Calculated properties

crystal & case & theory & remark & min. Co-Co bond distance [Å] & longest Co–Co bond length [Å] & d(Co–Ga_ads) [Å] \\
\hline
uncovered (0001) face of cobalt & surface Co atom (bonded to 9 Co, and to Ga of the adsorbate; level with the adsorbate-free surface's top heavy atom; one of 3 alike) beside reacted GaEt3 (split into C4H10Ga (on Co) and C2H5 (on Co)), adsorbed at a surface density of 1.19 × 10¹⁴ per cm² & r2SCAN+rVV10 & other products may be lower & 2.39 & 2.47 & 2.68 \\